Computed values

- AsHf2P in P63/mmc: r2SCAN hafnium 5d occupation number per atom 3.1, arsenic 4s occupation number per atom 1.5, centre of gravity of the occupied As 4s states with respect to the Fermi energy -11.67 eV, arsenic 4p occupation number per atom 3.8, centre of gravity of the occupied As 4p states with respect to the Fermi energy -3.66 eV, phosphorus 3p occupation number per atom 3.7
- LaPtSn3 in P21/m: r2SCAN Bader volume averaged over La sites 23.5 Å^3, Bader volume averaged over Pt sites 25.8 Å^3, Bader volume averaged over Sn sites 26.2 Å^3
- Ge4Ir3Pd in Pm: r2SCAN EFG tensor eigenvalue V_zz for Pd 7.47 ×10²¹ V/m², asymmetry parameter η of the Pd EFG tensor 0.80, absolute value of eQV_zz/h at the palladium nucleus 119 MHz, highest ν_NQR(Pd) 32.6 MHz
- C12H19NNiSi in P-1: r2SCAN+rVV10 hole mass 15° off the bc-plane normal 3.5 mₑ, effective hole mass along a direction 15 degrees from the crystallographic b axis 11 mₑ
- Ca3Pd4 in R-3: r2SCAN real permittivity ε′ at 633 nm -4.4, Im(ε) at 633 nm 8.8
- IrNi2 in P-3m1: r2SCAN spectral width of the hyperbolic regime 0.00 eV, mean imaginary part of the interband dielectric function from 800 to 2500 nm 52
- Ca5Fe4Mn4O24Sr3 in Cm: r2SCAN+U manganese 3d occupation number per atom 4.8, centre of gravity of the occupied Mn 3d states with respect to the Fermi energy -4.11 eV, iron 3d occupation number per atom 5.6, centre of gravity of the occupied Fe 3d states with respect to the Fermi energy -5.90 eV, oxygen 2p occupation number per atom 5.1, centre of gravity of the occupied O 2p states with respect to the Fermi energy -2.57 eV
- K4Nb8O34P4Si in P-4m2: r2SCAN calculated smallest direct gap 2.53 eV
- Ce2CsCuS4 in Cmcm: r2SCAN+rVV10 calculated smallest direct gap 0.33 eV
- In2MnO5 in Pnma: r2SCAN+U compression modulus 193 GPa
- Ga2PdRh2 in P4/mbm: r2SCAN real permittivity ε′ at 633 nm -9.4, Im(ε) at 633 nm 19
- TlBa2PuF8 in I-4m2: r2SCAN valence-band separation E_v1 − E_v2 within the VBM spin channel 0.25 eV, energy separation between the spin-up and spin-down valence-band maxima 0.03 eV
- hexagonal yttrium orthoferrite in P63/mmc: r2SCAN+U calculated smallest direct gap 2.04 eV; vs lab value: YFeO3 (Pnma): band gap 2.6 eV
- Si2C3H6Cl4 in P-1: r2SCAN+rVV10 hole effective mass at 22° from the normal to the ac plane 1.8 mₑ, effective hole mass 14° away from the [101] direction 6.3 mₑ, effective hole mass 25° away from the [11−1] direction 23 mₑ
- SnTe4Y2 in C2/m: r2SCAN+rVV10 calculated min. direct gap (incl. SOC) 1.03 eV
- BrCoO2Ra in Cmcm: r2SCAN+U ΔE_f -1.96 eV/atom